Measurements on undoped SbSeI (SbSI type, Pnma) find a band gap of 1.61 eV. Within r2SCANh, Br substituting for I in SbSeI (space group Pnma) (1 in 8) is found to have a calculated largest eigenvalue gap in the neighborhood of the Fermi level of 2.004 eV and a calculated E$_{LUMO}$ − E$_{HOMO}$ of 2.004 eV.